{"formula": "layered hexagonal (held flat) AlN with Ca on 8.33% of the cation sites and Hf on 8.33% of the cation sites", "case": "clamped to the wurtzite phase's (0001) plane at +1% biaxial strain, one quasi-random Al40Ca4Hf4N48 cell", "xc": "r2SCAN+rVV10", "effective CN of Al": 3.6, "average bond length of Al [angstrom]": 1.862, "effective CN of Ca": 4.7, "average bond length of Ca [angstrom]": 2.177, "effective CN of Hf": 4.5, "average bond length of Hf [angstrom]": 2.045}
{"formula": "Al-doped antipolar orthorhombic Pbca HfO2 with 12.5% Al on the cation sites and 3.12% charge-compensating O vacancies on the O sites", "case": "coherent with the (001) plane of the polar phase at -2% biaxial strain, in its own most stable orientation, one SQS supercell (Hf28Al4O62)", "xc": "r2SCAN+rVV10", "effective CN of Al": 5.3, "average bond length of Al [angstrom]": 1.929, "effective CN of Hf": 6.6, "average bond length of Hf [angstrom]": 2.113, "effective CN of O": 3.3, "average bond length of O [angstrom]": 2.084}